{"formula": "monoclinic zirconia", "sg": "P2₁/c", "case": "Mg-Ta pair (MgZr–TaZr), charge -2, spin 1/2, about C1 symmetry, nucleus: Zr with 7 O at 2.06 to 2.28 Å, 3.45 Å from the atom with the most spin", "xc": "r²SCAN on HSE06 geometries", "remark": "not checked against measurements", "⁹¹Zr quadrupole coupling constant CQ [MHz]": -22.9}
{"formula": "HfZrO4", "sg": "Pc", "case": "C on O's site next to F on O's site, polar orthorhombic phase, Hf and Zr in alternate (001) planes, charge -2, spin 1/2, on the O site with 1 Hf and 2 Zr at a mean 2.11 Å and the O site with 2 Hf and 2 Zr at a mean 2.19 Å, about C1 symmetry, nucleus: Zr with 7 O at 2.08 to 2.22 Å, 3.31 Å from the atom with the most spin", "xc": "DD-PBE0 on HSE06 geometries", "remark": "not checked against measurements", "⁹¹Zr quadrupole coupling constant CQ [MHz]": 14.0}